Simulation summary

RPA+ on HSE06's orbitals gives He migration by the interstitial mechanism in InGaAs2 (ordered zinc-blende, charge 0) (remark: The program warned of gap_may_close) an activation energy for migration in the (0 0 1) plane of 0.49 eV.
r²SCAN+rVV10 with HSE06 band edges predicts that the V_S defect in Rb₂GeS₃ in C2/m, No. 12 (Wyckoff position 4i (0.39, 0, 0.59)) (remark: further charges may be stable) has an ε(+2/+1) − Ev of 0.39 eV, an Ec − ε(+2/+1) of 3.00 eV, an ε(+1/0) − Ev of 0.98 eV and an Ec − ε(+1/0) of 2.42 eV.
r²SCAN+rVV10 with HSE06 band edges gives the Sn_As defect in arsenic selenide (As₂Se₃) in P1̄, No. 2 (Wyckoff position 2i (0.06, 0.13, 0.16)) an emission FWHM at 300 K for electron capture in charge state 0 of 0.22 eV.
r²SCAN with HSE06 band edges predicts that the N_O defect in lanthanum oxyorthosilicate (La₂SiO₅) in C2/c, No. 15 (Wyckoff position 8f (0.12, 0.22, 0.31)) has a no-phonon line energy for electron trapping by the defect in charge state 0 of 4.07 eV, a lattice relaxation energy for electron capture by the 0 charge state of 1.18 eV, an avg. phonon energy (e⁻ capture at q = 0) of 61 meV, a HR factor S, lower limit (e⁻ capture, charge state 0) of 19.4, a classical barrier for electron capture by multiphonon emission at a center of charge 0 of 1.77 eV and a PL peak position for radiative electron capture by the 0 charge state of 2.89 eV.
r2SCAN predicts that Cu₄NiGe₂S₇ in C2, No. 5 has an E_f of -0.4 eV atom⁻¹.
HSE06 predicts that the Cd_In defect in CdIn₄P₄Se in R3m, No. 160 (3a site at (0, 0, 0.59)) has an ε(0/-1) − Ev of 0.06 eV and an Ec − ε(0/-1) of 1.19 eV.
r2SCAN gives the BaPt₂Sb₂ (110) surface in C2/m, No. 12 (terminated by Sb over BaPtSb) an outward relaxation of surface Sb atoms relative to the slab center of -0.02 angstrom.
r2SCAN predicts that the wurtzite silicon carbide (112̄0) surface (terminated by SiC over SiC) has a lowest empty surface level below the bottom of the conduction band of 0.67 eV and an isotropic part of the surface stress tensor (positive for tension) of -1.6 N/m.